First-principles data

r2SCAN+rVV10 run on P4mm BaTiO3(001) slab between two MoO2-terminated SrMoO3(001) electrodes held at the same potential, 17 cation planes thick, ending in BaO, cubic perovskite SrMoO3 strained to fit the film, abrupt single-domain model, planes counted from the interface that the polarization points away from (remark: not checked against measurements) finished: layer-averaged cation Bader charge (cation layer 13) = 1.56 e, layer-averaged cation Bader charge (cation layer 14) = 2.28 e, layer-averaged cation Bader charge (cation layer 15) = 1.56 e, layer-averaged cation Bader charge (cation layer 16) = 2.25 e, layer-averaged cation Bader charge (cation layer 17) = 1.55 e
r2SCAN+rVV10 run on P4mm KNbO3(001) slab between two SrO-terminated SrRuO3(001) electrodes held at the same potential, 17 cation planes thick, ending in NbO2, cubic perovskite SrRuO3 strained to fit the film, abrupt single-domain model, planes counted from the interface that the polarization points away from (remark: not checked against measurements) finished: layer-averaged cation Bader charge (cation layer 13) = 2.85 e, layer-averaged cation Bader charge (cation layer 14) = 0.83 e, layer-averaged cation Bader charge (cation layer 15) = 2.84 e, layer-averaged cation Bader charge (cation layer 16) = 0.83 e, layer-averaged cation Bader charge (cation layer 17) = 2.80 e
r2SCAN+rVV10 run on a shorted capacitor of tetragonal (P4mm) PbZr0.5Ti0.5O3 (001) between MoO2-ended SrMoO3(001) electrodes, 17 cation planes thick, ending in PbO, ordered alloy, cubic perovskite SrMoO3 strained to fit the film, abrupt single-domain model, planes counted from the interface that the polarization points away from (remark: not checked against measurements) finished: layer-averaged cation Bader charge (cation layer 13) = 1.40 e, layer-averaged cation Bader charge (cation layer 14) = 2.45 e, layer-averaged cation Bader charge (cation layer 15) = 1.39 e, layer-averaged cation Bader charge (cation layer 16) = 2.43 e, layer-averaged cation Bader charge (cation layer 17) = 1.37 e
r2SCAN+rVV10 run on a shorted capacitor of tetragonal (P4mm) PbTiO3 (001) between Pt(001) electrodes, 17 cation planes thick, ending in TiO2, fcc Pt strained to fit the film, abrupt single-domain model, with Zr in place of all the outermost cations at its top interface, polarized away from the top interface, planes counted from the interface that the polarization points away from (remark: not checked against measurements) finished: layer-averaged cation Bader charge (cation layer 13) = 2.29 e, layer-averaged cation Bader charge (cation layer 14) = 1.43 e, layer-averaged cation Bader charge (cation layer 15) = 2.28 e, layer-averaged cation Bader charge (cation layer 16) = 1.43 e, layer-averaged cation Bader charge (cation layer 17) = 2.12 e